Computed values

Crystal  Symmetry  System  Method  Remark  Result
monoclinic HfO2  -  Nb_Hf–N_i, charge -1, spin 1/2, about C1 symmetry, nucleus: Hf with 7 O at 2.03 to 2.27 Å, 3.95 Å from the atom with the most spin  hybrid DFT (HSE06)  this charge is never the stable one  spin-up minus spin-down electron count in the atom's Voronoi cell 0.004 electrons; d-projected spin magnetization within the atom's PAW sphere 0.004 electrons
4H-SiC  P6_3mc  O_C–S_C, 4H polytype, charge +1, spin 1/2, on the hexagonal site of C and the hexagonal site of C, about C1 symmetry, nucleus: C with 4 Si at 1.88 to 1.89 Å, 4.73 Å from the atom with the most spin  DD-PBE0 on HSE06 geometries  probably depends on the cell's size; sensitive to the k-mesh  spin-up minus spin-down electron count in the atom's Voronoi cell 0.011 electrons